Compound & Space group & System & Method & Result \\
\hline
baddeleyite (ZrO2) & - & point defect Os_Zr, charge -2, atom: O with 3 Zr at 2.13 to 2.29 Å and 1 Os at 2.32 Å, 2.3 Å from the defect & r2SCAN meta-GGA & Bader charge of O (ground state) -1.30 e; change in the Bader charge of O (from the perfect crystal) 0.06 e \\
chlorinated monoclinic HfO2 (-111), terminal Cl density 2.3 nm⁻², bridging Cl density 6.9 nm⁻² & - & O atom (bonded to C, and to Hf of the surface) of intact adsorbed HCOOH, 0.76 nm⁻² coverage & r2SCAN on r2SCAN+rVV10 geometries & Bader charge of O (ground state) -1.24 e; Bader charge of O (with the core hole, counting its charge) -0.72 e; adsorbate's gain of Bader electrons with the core hole (which overstates the charge transfer) 0.17 \\
α-quartz SiO2 & No. 154 & nearest-neighbor Cu_i–B_Si pair, defect charge of 0 & r2SCAN meta-GGA & Bader charge of O (one atom 3.2 Å from the defect's centre) -1.60 e; Bader charge of O (one atom 3.3 Å from the defect's centre) -1.64 e; Bader charge of O (one atom 3.4 Å from the defect's centre) -1.63 e; Bader charge of Si (one atom 3.5 Å from the defect's centre) 3.26 e; Bader charge of Si (one atom 3.6 Å from the defect's centre) 3.25 e; Bader charge of Si (one atom 3.7 Å from the defect's centre) 3.26 e \\
hexagonal La2O3 & No. 164 & nearest-neighbor Si_La–N_O pair, charge +2, on the O site with 4 La at 2.37 to 2.45 Å, atom: O with 1 N at 1.54 Å and 5 La at 2.62 to 2.94 Å, 1.5 Å from the defect & r2SCAN meta-GGA & Bader charge of O (ground state) -0.96 e; change in the Bader charge of O (from the perfect crystal) 0.48 e \\